Simulation summary

At the r2SCAN level, orthorhombic SrMgIn₂ in Pnma, no. 62 (remark: metallic, and in good metals electrons carry most of the heat) shows a bulk-to-shear modulus ratio of 1.52, a longitudinal sound velocity of 3.80 km s⁻¹, a S-wave velocity VS of 2.25 km s⁻¹, an average acoustic velocity of 2.50 km s⁻¹, a Debye temperature of 245 K and a minimal lattice thermal conductivity (k_min) of 0.50 W m-1 K-1.
At the r2SCAN level, Sc2ZrNiCu2Al3 in Amm2 (remark: metallic, and in good metals electrons carry most of the heat) shows a bulk-to-shear modulus ratio of 2.21, a longitudinal sound velocity of 6.09 km s⁻¹, a S-wave velocity VS of 3.23 km s⁻¹, an average acoustic velocity of 3.61 km s⁻¹, a Debye temperature of 424 K and a minimal lattice thermal conductivity (k_min) of 1.1 W m-1 K-1.
At the r2SCAN level, orthorhombic NiC₂N₄H₂ in Pnnm, no. 58 shows a bulk-to-shear modulus ratio of 2.00, a longitudinal sound velocity of 4.81 km s⁻¹, a S-wave velocity VS of 2.63 km s⁻¹, an average acoustic velocity of 2.94 km s⁻¹, a Debye temperature of 405 K and a minimal lattice thermal conductivity (k_min) of 1.2 W m-1 K-1.
According to r2SCAN+rVV10, orthorhombic Rb₂S₅ in P2₁2₁2₁, no. 19 has a bulk-to-shear modulus ratio of 1.96, a longitudinal sound velocity of 3.12 km s⁻¹, a S-wave velocity VS of 1.72 km s⁻¹, an average acoustic velocity of 1.92 km s⁻¹, a Debye temperature of 188 K and a minimal lattice thermal conductivity (k_min) of 0.40 W m-1 K-1.
According to r2SCAN, trigonal CaIrTeO₆ in P-31c, no. 163 has a bulk-to-shear modulus ratio of 2.05, a longitudinal sound velocity of 5.39 km s⁻¹, a S-wave velocity VS of 2.93 km s⁻¹, an average acoustic velocity of 3.26 km s⁻¹, a Debye temperature of 412 K and a minimal lattice thermal conductivity (k_min) of 1.1 W m-1 K-1.
At the r2SCAN level, tetragonal YMn₄Al₈ in I4/mmm, no. 139 (remark: metallic, and in good metals electrons carry most of the heat) shows a bulk-to-shear modulus ratio of 1.16, a longitudinal sound velocity of 6.91 km s⁻¹, a S-wave velocity VS of 4.38 km s⁻¹, an average acoustic velocity of 4.82 km s⁻¹, a Debye temperature of 575 K and a minimal lattice thermal conductivity (k_min) of 1.4 W m-1 K-1.
According to r2SCAN, tetragonal BiMgPtO₆ in P4₂nm, no. 102 has a bulk-to-shear modulus ratio of 2.35, a longitudinal sound velocity of 5.64 km s⁻¹, a S-wave velocity VS of 2.94 km s⁻¹, an average acoustic velocity of 3.29 km s⁻¹, a Debye temperature of 430 K and a minimal lattice thermal conductivity (k_min) of 1.2 W m-1 K-1.
According to r2SCAN, tetragonal SmNi₉In₂ in P4/mbm, no. 127 (remark: metallic, and in good metals electrons carry most of the heat) has a bulk-to-shear modulus ratio of 2.25, a longitudinal sound velocity of 5.14 km s⁻¹, a S-wave velocity VS of 2.72 km s⁻¹, an average acoustic velocity of 3.04 km s⁻¹, a Debye temperature of 380 K and a minimal lattice thermal conductivity (k_min) of 1.0 W m-1 K-1.